DFT results

amorphous InGaZnO_x (In/Ga/Zn molar ratio 1/1/4), O atom (bonded to 2 Ga and 2 Zn; to 2 Ga and 1 Zn without the defect; 3.07 Å from the defect) at an O vacancy holding one H (charge -1; as H on metal; the missing O was bonded to 1 In and 3 Zn; nearest metals Ga at 1.5 Å, In at 1.8 Å, Zn at 2.5 Å, Zn at 2.6 Å and Zn at 3.3 Å)
functional: HSE06 on r2SCAN geometries
remark: such values missed their lab check; a learned potential made the glass; metals trap two of the electrons, and in HSE06 such forms are almost never as stable as charge +1
NQCC C_Q for ¹⁷O: -3.09 MHz

homogeneous gas reaction SiHCl3 + SiCl2 → SiHCl2SiCl3 (bond insertion)
functional: CCSD(T)//ωB97X-D3(BJ)
enthalpy of reaction at 298 K: -132.4 kJ mol⁻¹

gas-phase reaction H2O + cyclo[OSiH2OSiH2OSiH2] → HOSiH2OSiH2OSiH2OH, second reactant: a molecular model of a siloxane ring of three Si; surface modeled: silica
functional: PW6B95-D3(BJ)//ωB97X-D3(BJ)
remark: not checked against measurements
activation enthalpy ΔH‡ at 298 K for the singlet pathway from isolated reactants: 102.8 kJ mol⁻¹

amorphous InGaZnO_x (In/Ga/Zn molar ratio 1/3/2), Zn atom (bonded to 4 O; 3.35 Å from the defect) at interstitial H (charge -1; as a hydroxyl; nearest metals Zn at 2.6 Å, In at 2.6 Å, In at 2.7 Å, Ga at 3.0 Å and Ga at 3.1 Å)
functional: LAK on r2SCAN geometries
remark: such values missed their lab check; a learned potential made the glass; metals trap two of the electrons, and in HSE06 such forms are almost never as stable as charge +1
⁶⁷Zn quadrupolar coupling constant C_Q: 25.6 MHz

gas-phase reaction AlHF2 → AlF2 + H
functional: a collision-limit estimate on CCSD(T)//PBE0-D3(BJ)
remark: not checked against measurements
log₁₀ of the upper-bound high-pressure-limit rate coefficient in s⁻¹ at 200 °C: -23.2
log₁₀ of the upper-bound high-pressure-limit rate coefficient in s⁻¹ at 300 °C: -16.2
log₁₀ of the upper-bound high-pressure-limit rate coefficient in s⁻¹ at 400 °C: -11.3

amorphous In-Ga-Zn oxide (In:Ga:Zn = 4:2:3), Ga atom (bonded to 4 O; 3.75 Å from the defect) at an O vacancy holding one H (charge -1; as H on metal; the missing O was bonded to 2 In and 2 Zn; nearest metals In at 2.1 Å, Zn at 2.2 Å, Zn at 2.3 Å, In at 2.4 Å and In at 2.8 Å)
functional: r2SCAN
remark: such values missed their lab check; a learned potential made the glass; it may ionize in a larger cell; metals trap two of the electrons, and in HSE06 such forms are almost never as stable as charge +1
NQCC C_Q for Ga-71: -18.8 MHz
electric field gradient asymmetry parameter: 0.72

CoCl2(10-14) surface, reaction Co* + 2 Cl* + 2 pyridine(g) → Co vacancy + CoCl2(py)2(g) (py = pyridine) at a top Co atom (originally bonded to 5 Cl), 1.49 nm² cell
functional: ωB97M-V//r2SCAN+rVV10
remark: not checked against measurements
overall reaction energy, normalized per atom removed: 0.53 eV

the reaction CCC(CH3)CO* + O* → CCC(CH2)CO* + OH* on Ru(10-15)
functional: rev-vdW-DF2
remark: not checked against measurements
reaction energy relative to isolated adsorbed species, without coadsorbate interactions: 0.37 eV

amorphous InGaZnO_x (In/Ga/Zn molar ratio 2/2/1), O atom (bonded to 3 Ga; 3.12 Å from the defect) at interstitial H (charge -1; as a hydroxyl; nearest metals Ga at 2.4 Å, Zn at 2.6 Å, Zn at 2.6 Å, In at 2.8 Å and Ga at 2.9 Å)
functional: r2SCAN
remark: such values missed their lab check; a learned potential made the glass; it may ionize in a larger cell; metals trap two of the electrons, and in HSE06 such forms are almost never as stable as charge +1
NQCC C_Q for ¹⁷O: 4.62 MHz
electric field gradient asymmetry parameter: 0.34

decomposition step of surface-bound cyclic CH2CH2CH2CHCH to cyclic CH2CH2CHCHCH plus adsorbed H on Ir(111)
functional: harmonic transition-state theory on rev-vdW-DF2
remark: this method missed its lab check on barriers
log10 of the rate constant of the forward reaction in s⁻¹ at 200 °C: 9.0
log10 of the rate constant of the forward reaction in s⁻¹ at 300 °C: 9.8
log10 of the rate constant of the forward reaction in s⁻¹ at 400 °C: 10.4
log10 of the reverse rate coefficient in s⁻¹ per surface site at 300 °C, for unit coverages of the reacting species: 6.7
log10 of the reactive sticking probability at 300 °C: 0.0

single Ga adatom on a free-standing pristine 1T-PtSe2 monolayer
functional: RPBE on r2SCAN+rVV10 geometries
remark: the same calculation in r2SCAN+rVV10 missed its lab check; may not be converged
adsorption energy at the most stable site, relative to the isolated atom (positive = bound): 1.93 eV
penetration transition-state energy vs. free atom: 0.47 eV

amorphous InGaO_x (In/Ga = 3/1), O atom (neighbours Ga at 1.91 Å (which has 4 O), In at 2.18 Å (5 O), In at 2.29 Å (6 O), In at 2.36 Å (6 O); 3.76 Å from the defect) at an O vacancy (charge +2; the missing O was bonded to 2 In and 2 Ga; nearest metals In at 2.2 Å, Ga at 2.4 Å, In at 2.5 Å, Ga at 2.6 Å and Ga at 3.4 Å), 1 eV broadening, energy scale calibrated to ZnO's measured peak
functional: r2SCAN with half a core hole
remark: such values missed their lab check; a learned potential made the glass; includes a lasting rearrangement of the glass
onset energy of the oxygen K-edge NEXAFS spectrum at the 0.25 Mb level: 531.99 eV
absorption-weighted mean photon energy ⟨E⟩ at the O K edge from 528 to 548 eV: 538.29 eV
X-ray absorption peak energy E_p (O K edge, 1st of 3 peaks): 534.8 eV
position of the 2nd of 3 oxygen K-edge absorption peaks: 536.9 eV
O K-edge absorption peak energy (3rd of 3 peaks): 540.3 eV

bare a-InGaZnO4, etch step *GaBr + *O + HBr(g) → *GaBr-Br + *O-H (HBr splitting its H-Br bond; once the site has reacted with 1 HBr), at a site with one Ga that starts bonded to O at 1.83, O at 1.86, O at 1.87 and Br at 2.28 Å, 1.16 nm² cell
functional: rev-vdW-DF2//r2SCAN+rVV10
remark: not checked against measurements; one patch of a glass that a learned potential made
ΔE_ads prior to reaction (< 0 when bound): -0.80 eV

hydrogenated amorphous silicon carbon nitride (SiCN:H) with 21 at.% H (model composition Si46N32C26H28), reaction Si-H + NH3 → Si-NH2 + H2 of one molecule with one Si-H bond, at one 1.47 Å bond picked as typical, with the attacked Si bonded to 1 H, 2 N and 1 C, and the leaving H to 1 Si
functional: transition-state theory on r2SCAN+rVV10
remark: not checked against measurements; the glass is a bond-switching model; other bonds change too; the highest of 2 saddles; no tunnelling or back reaction
base-10 logarithm of the ZPE-inclusive rate prefactor in s⁻¹ at 25 °C: 12.8
base-10 logarithm of the ZPE-inclusive rate prefactor in s⁻¹ at 400 °C: 12.5
base-10 logarithm of the ZPE-inclusive rate prefactor in s⁻¹ at 900 °C: 12.4

perovskite-type SrTiO3 in which barium replaces 1 of the strontium atoms in 4 formula units, (110) film clamped to the lattice of SrRuO3, space group Pm
functional: PBEsol
remark: not checked against measurements; functionals give different space groups; for one orientation of the dopants
elastic strain energy relative to the stress-free state: 1.7 meV per formula unit
avg. in-plane stress (tensile +, compressive −): -1.3 GPa
in-plane biaxial strain (tensile positive): -0.45 %

amorphous Si3N4 surface with 4.3 NH2 nm⁻² and 4.3 NH nm⁻², (cyclopentadienyl)trimethoxohafnium adsorbed on a full inhibitor layer of acetic acid (bound by AcOH + NH2* → C2H3O2* + NH3; 4.3 per nm²), less one molecule per cell,, 1.16 nm² cell
functional: optB88-vdW//r2SCAN+rVV10
remark: not checked against measurements; one patch of a glass that a learned potential made; the slab has a lower form
molecular E_ads, negative for exothermic adsorption: -1.24 eV

hydroxylated cubic bixbyite In2O3(111) with 3.4 bridging OH groups per nm², reaction O-H* + Sn(NMe2)4 → O-Sn(NMe2)3* + HNMe2 (first ligand exchange), 1.78 nm² cell
functional: RPBE//r2SCAN+rVV10
remark: not checked against measurements
adsorption energy of the reactant before it reacts (negative values mean binding): 1.04 eV
reaction energy ΔE, separated reactants → separated products: -0.07 eV
reaction energy ΔE, separated reactants → adsorbed products (before desorption): 0.58 eV
energy needed to release the adsorbed product into the gas phase: -0.64 eV

dissociation step *Mo(C6H6)2 → *Mo(C6H6) + *C6H6 on the (321) facet of Mo
functional: rev-vdW-DF2
remark: this method puts whole depositions too far uphill
reaction energy relative to isolated adsorbed species, without coadsorbate interactions: -1.21 eV

hydroxylated wurtzite ZnO(0001), with 5.6 bridging OH per nm², surface O atom (bonded to H and Zn, and to Mo of the adsorbate; 0.7 Å above the adsorbate-free surface's top heavy atom) beside the adsorbed product of the step O-H* + MoO2Cl2 → O-MoO2Cl* + HCl, coverage 0.92 per nm²
functional: PBEsol ΔSCF on r2SCAN+rVV10 geometries
remark: its lab check passed, but had no case like this; the slab has an unscreened polarization field; the slab's own field lowers the top's lines by roughly 0.2 eV against the substrate's; the product may have lower forms
O 1s XPS peak position on a binding-energy scale zeroed at the adsorbate-free surface's vacuum level and calibrated with one measured line: 535.49 eV
oxygen 1s core-electron binding energy shift (ΔCEBE) from the same level in the substrate: 1.97 eV

gaseous Co(O2CH)2, name: bis(formato)cobalt
functional: binary-encounter-Bethe (BEB) theory on Hartree-Fock orbitals with an ωB97M-V threshold
remark: not checked against measurements; Hartree-Fock's electronic state may differ from DFT's
maximum total electron ionization cross section σ_max: 11.0 Å²
electron kinetic energy at the ionisation cross-section peak (E_peak): 106 eV

NiCl2 (10-14) with one NiCl2 unit added, reaction Ni* + 2 Cl* + PMe3(g) → NiCl2(PMe3)(g) at the added Ni atom (originally bonded to 4 Cl), 1.44 nm² cell
functional: ωB97M-V//r2SCAN+rVV10
remark: not checked against measurements; a structure isn't fully relaxed; another spin state is close in energy
overall reaction energy, normalized per atom removed: 0.16 eV

H-terminated Si0.5Ge0.5(100)-(2×1) with one H per dimer atom, etch step (*Si)Si(OH)3 + H2O(g) → *SiH + Si(OH)4(g) (H2O breaking the last Si-Si back bond; once the site has reacted with 2 H2O), at the Si that starts bonded to O at 1.63, O at 1.64, O at 1.65 and Si at 2.36 Å, whose 2.36 Å bond breaks, 1.22 nm² cell
functional: r2SCAN+rVV10
remark: one random arrangement of the alloy
μ_⊥(TS) − μ_⊥(initial surface) per cell, positive toward the vacuum: 0.39 e Å
Hirshfeld charge of the reacting O in the TS: -0.13 e
Hirshfeld charge of the reacting H in the TS: 0.12 e

fluorine incorporated in place of oxygen in an amorphous In-Ga-O network (In-to-Ga ratio of 2 to 1), at an O site originally bonded to Ga at 1.92 Å, Ga at 1.93 Å, In at 2.12 Å, In at 2.17 Å
functional: DD-PBE0
remark: a learned potential made the glass; not checked against measurements; one site in one model
(+1/-1) level's depth below the conduction band minimum: -1.15 eV

purple plague (Fm-3m)
functional: r2SCAN + defect scattering theory
remark: not checked against measurements; spin-orbit coupling would change it
dilute-limit residual resistivity increase per at.% of excess Au, off-stoichiometry accommodated by Au antisites on the Al sublattice: 5.17 uOhm cm
dilute-limit residual resistivity increase per at.% of excess Al, off-stoichiometry accommodated by Al antisites on the Au sublattice: 2.38 uOhm cm